| crystal | case | theory | remark | result |
|---|---|---|---|---|
| clean W(110) | tetrakis(dimethylamido)hafnium adsorbed on a full inhibitor layer of imidazole (bound by imidazole → C3H3N2* + ½ H2; 6.1 per nm²), 1.48 nm² periodic slab, gas held at 10 Pa | transition-state theory on rev-vdW-DF2//r2SCAN+rVV10 | not checked against measurements; with estimated vibrations | log10 of the equilibrium fractional coverage of the molecular (non-dissociated) precursor state at 250 °C, ignoring its reactions -10.5 |
| bare TiN(100) | Mo(CO)6 adsorbed on a full inhibitor layer of 1-hexyne (bound by BuCCH → C6H9* + ½ H2; 5.6 per nm²), less one molecule per cell,, 1.78 nm² cell, gas at 10 Pa | transition-state theory on r2SCAN+rVV10 | not checked against measurements; with estimated vibrations | log10 of the equilibrium fractional coverage of the molecular (non-dissociated) precursor state at 250 °C, ignoring its reactions -7.3 |
| clean Ru(10-10) | tetrakis(dimethylamido)hafnium adsorbed, 0.92 nm² periodic slab, gas held at 10 Pa | transition-state theory on r2SCAN+rVV10 | crowded by its periodic images; its electronic state is in doubt; r2SCAN+rVV10's magnetism here may be an artefact | log10 of the equilibrium fractional coverage of the molecular (non-dissociated) precursor state at 250 °C, ignoring its reactions 0.0 |
| amorphous Al2O3 with 7.2 OH per nm² | WOCl4 adsorbed on a full inhibitor layer of (dimethylamino)trimethylsilane (bound by SiMe3(NMe2) + H* → SiC3H9* + C2H7N; 2.7 per nm²), 1.11 nm² cell, gas at 10 Pa | transition-state theory on HSE06-D3(BJ)//r2SCAN+rVV10 | not checked against measurements; one patch of a glass that a learned potential made; the slab has a lower form; with estimated vibrations | log10 of the equilibrium fractional coverage of the molecular (non-dissociated) precursor state at 400 °C, ignoring its reactions -7.2 |
| hydroxylated monoclinic ZrO2(-111), with 4.5 bridging OH per nm², carrying the product of Mo(C6H6)2 → Mo(C6H6)* + C6H6 | H2 adsorbed, 1.33 nm² periodic slab, gas held at 10 Pa | transition-state theory on HSE06-D3(BJ)//r2SCAN+rVV10 | not checked against measurements; the precursor's own reaction is doubtful | log10 of the equilibrium fractional coverage of the molecular (non-dissociated) precursor state at 250 °C, ignoring its reactions -7.5 |
| Si0.5Ge0.5(100)-(2×1), with one H on each dimer atom | tricarbonyl(2,3-dimethylbutadiene)ruthenium adsorbed, 1.22 nm² cell, gas at 10 Pa | transition-state theory on ωB97M-V//r2SCAN+rVV10 | not checked against measurements; one random arrangement of the alloy | log10 of the equilibrium fractional coverage of the molecular (non-dissociated) precursor state at 250 °C, ignoring its reactions -8.0 |
| hydroxylated monoclinic HfO2(-111) slab with a terminal OH density of 2.3 nm⁻² and a bridging OH density of 2.3 nm⁻² | tetrakis(ethylmethylamido)hafnium adsorbed, 1.31 nm² periodic slab, gas held at 10 Pa | transition-state theory on ωB97M-V//r2SCAN+rVV10 | not checked against measurements | log10 of the equilibrium fractional coverage of the molecular (non-dissociated) precursor state at 250 °C, ignoring its reactions 0.0 |
| Cu2O(100) with 5.6 bridging OH per nm² (a model of copper's native oxide), carrying the product of Mo(C6H6)2 → C12H11Mo* + H* (by C-H scission) | H2 adsorbed, 1.43 nm² cell, gas at 10 Pa | transition-state theory on r2SCAN+rVV10 | not checked against measurements; the precursor's own reaction is doubtful | log10 of the equilibrium fractional coverage of the molecular (non-dissociated) precursor state at 250 °C, ignoring its reactions -7.9 |
| clean β-Mo2N-type tetragonal W2N(001) | MoCl5 adsorbed, 1.46 nm² periodic slab, gas held at 10 Pa | transition-state theory on rev-vdW-DF2//r2SCAN+rVV10 | not checked against measurements; its electronic state is in doubt; the slab has a lower form | log10 of the equilibrium fractional coverage of the molecular (non-dissociated) precursor state at 250 °C, ignoring its reactions 0.0 |
| disordered RuO2 layer on Ru(0001), with 3.8 OH per nm² (a model of ruthenium's native oxide) | MoCl5 adsorbed on a full inhibitor layer of aniline (bound by aniline + OH* → C6H6N* + H2O; 3.8 per nm²), 1.57 nm² periodic slab, gas held at 10 Pa | transition-state theory on rev-vdW-DF2//r2SCAN+rVV10 | not checked against measurements; its electronic state is in doubt; one patch of a glass that a learned potential made; the adsorbed precursor is ionized, so this holds only at about one per cell; with estimated vibrations | log10 of the equilibrium fractional coverage of the molecular (non-dissociated) precursor state at 400 °C, ignoring its reactions -7.2 |
| OH-terminated amorphous SiO2 (4.1 OH nm⁻²) | dicarbonyl(methylcyclopentadienyl)(nitrosyl)molybdenum adsorbed on a full inhibitor layer of (dimethylamino)trimethylsilane (bound by SiMe3(NMe2) + H* → SiC3H9* + C2H7N; 2.8 per nm²), 1.45 nm² periodic slab, gas held at 10 Pa | transition-state theory on optB88-vdW//r2SCAN+rVV10 | not checked against measurements; one patch of a glass that a learned potential made; the slab has a lower form; with estimated vibrations | log10 of the equilibrium fractional coverage of the molecular (non-dissociated) precursor state at 250 °C, ignoring its reactions -7.4 |
| clean Cu(111) | HfCl4 adsorbed on a full inhibitor layer of phenol (bound by phenol → C6H5O* + ½ H2; 4.7 per nm²), 1.48 nm² periodic slab, gas held at 10 Pa | transition-state theory on rev-vdW-DF2//r2SCAN+rVV10 | not checked against measurements; with estimated vibrations | log10 of the equilibrium fractional coverage of the molecular (non-dissociated) precursor state at 250 °C, ignoring its reactions -10.1 |
| bare NiSi(010), in the setting Pnma, whose b is the shortest axis | Mo(CO)6 adsorbed, 1.13 nm² cell, gas at 10 Pa | transition-state theory on optB88-vdW//r2SCAN+rVV10 | not checked against measurements; the slab has a lower form | log10 of the equilibrium fractional coverage of the molecular (non-dissociated) precursor state at 250 °C, ignoring its reactions -5.6 |
| W native oxide, modeled as a-WO3 with 4.1 OH/nm² | MoCl5 adsorbed on a full inhibitor layer of ethanol (bound by EtOH + OH* → C2H5O* + H2O; 3.4 per nm²), 1.46 nm² periodic slab, gas held at 10 Pa | transition-state theory on HSE06-D3(BJ)//r2SCAN+rVV10 | not checked against measurements; one patch of a glass that a learned potential made; with estimated vibrations | log10 of the equilibrium fractional coverage of the molecular (non-dissociated) precursor state at 400 °C, ignoring its reactions -5.6 |
| 4H-SiC(0001) slab with every top-layer silicon atom terminated by one hydrogen atom | tricarbonyl(trimethylenemethane)ruthenium adsorbed, 0.98 nm² periodic slab, gas held at 10 Pa | transition-state theory on r2SCAN+rVV10 | not checked against measurements; on the hexagonally stacked one of this polytype's two terraces | log10 of the equilibrium fractional coverage of the molecular (non-dissociated) precursor state at 250 °C, ignoring its reactions -10.4 |
| bare Mo(110) | MoO2Cl2 adsorbed on a full inhibitor layer of hexanethiol (bound by HexSH → C6H13S* + ½ H2; 5.9 per nm²), 1.54 nm² cell, gas at 10 Pa | transition-state theory on optB88-vdW//r2SCAN+rVV10 | not checked against measurements; it binds more strongly between the inhibitors; with estimated vibrations | log10 of the equilibrium fractional coverage of the molecular (non-dissociated) precursor state at 400 °C, ignoring its reactions -8.1 |
| clean Pt(111) | H2O adsorbed on a full inhibitor layer of ethanol (bound by EtOH → C2H5O* + ½ H2; 4.2 per nm²), 1.67 nm² periodic slab, gas held at 10 Pa | transition-state theory on rev-vdW-DF2//r2SCAN+rVV10 | r2SCAN+rVV10 missed its lab check on layers' densities and losses | log10 of the equilibrium fractional coverage of the molecular (non-dissociated) precursor state at 250 °C, ignoring its reactions -6.3 |
| amorphous Si3N4 with 4.3 NH2 and 4.3 NH per nm², carrying the product of N-H* + MoCp2H2 → N-MoH2(C5H5)* + CpH | H2 adsorbed, 1.16 nm² periodic slab, gas held at 10 Pa | transition-state theory on optB88-vdW//r2SCAN+rVV10 | not checked against measurements; includes a rearrangement of the surface; one patch of a glass that a learned potential made; the slab has a lower form | log10 of the equilibrium fractional coverage of the molecular (non-dissociated) precursor state at 250 °C, ignoring its reactions -9.7 |
| OH-terminated a-MoO3 (4.1 OH/nm²) as a model for molybdenum native oxide | MoO2Cl2 adsorbed on a full inhibitor layer of pyridine (bound by pyridine → C5H4N* + H*; 2.0 per nm²), less one molecule per cell,, 1.46 nm² periodic slab, gas held at 10 Pa | transition-state theory on optB88-vdW//r2SCAN+rVV10 | not checked against measurements; a better pose may have been missed; its electronic state is in doubt; one patch of a glass that a learned potential made; with estimated vibrations | log10 of the equilibrium fractional coverage of the molecular (non-dissociated) precursor state at 400 °C, ignoring its reactions -5.3 |